Simulation summary

Compound & Space group & Method & Result \\
\hline
Hf6Al2O & Fm-3m & DFT (r2SCAN) & magnetization M 0.00 μB per atom \\
tetragonal tungsten disilicide & - & DFT (r2SCAN) & energy width ΔE of the transparent range above the lowest plasmon resonance 0.47 eV; width of the photon-energy range with indefinite permittivity 0.00 eV; C* 6; color coordinate L* 74; a* (+ red, − green) 0.00; CIE 1976 colour parameter b* -6 \\